First-principles data

When MoOF3 adsorbed on O-precovered Mo(110) with 10.7 O atoms per nm² (periodic surface cell of 1.12 square nanometres) is calculated with RPBE//rev-vdW-DF2 (remark: the same calculation in rev-vdW-DF2 missed its lab check on clean surfaces; the layer rearranges into a higher form than its reference, and a lower one may exist; the layer has a lower arrangement that the search missed), the adsorption energy E_ads (negative = bound) is -0.85 eV and the ΔE_ads relative to the clean surface (positive = weaker adsorption) is 2.03 eV.
When atomic Cl adsorbed on amorphous HfO2 with 6.7 F per nm² (coverage of 0.84 nm⁻²) is calculated with r2SCAN+rVV10 (remark: not checked against measurements; one small patch, and a learned potential made the glass; the surface is metastable, as it has a lower form), the adsorption energy (negative if bound) is -1.40 eV and the Ead referenced to 0.5 Cl2 is -0.09 eV.
When BH2N(C(CH3)(NCH3))(CH3) adsorbed on Co(0001) is calculated with r2SCAN+rVV10//rev-vdW-DF2 (remark: the same calculation in rev-vdW-DF2 missed its lab check), the adsorption energy E_ads (negative = bound) is -2.73 eV and the formation energy with BH3(g), NH3(g), CH4(g) and H2(g) as reference species is 1.05 eV.
When GaEt3 adsorbed on Si(100)-(2×1), with one F on each dimer atom (coverage 0.85 per nm², intact) is calculated with r2SCAN+rVV10 (remark: not checked against measurements; at best metastable, as a reacted form is lower in r2SCAN+rVV10), the adsorption energy (negative if bound) is -0.63 eV.